DFT results

formula  system  functional  gallium–arsenic separation along the bond to the leaving group [angstrom]  magnitude of the unstable-mode frequency [cm^-1]  Ga···O distance for the bond being formed [angstrom]  angle of the bond being formed to the leaving-group bond [deg]
first transition state in the aqueous oxidation of the Ga-As bond of Ga(OH)2(H2O)-AsH2 (a cluster model of GaAs) by H2O2  no further explicit waters, etchant at 1 mol/L, multistep oxidation; at this point: Ga-O forms, Ga-O breaks and H transfer  B3LYP-D4/C-PCM  2.418  609  2.308  98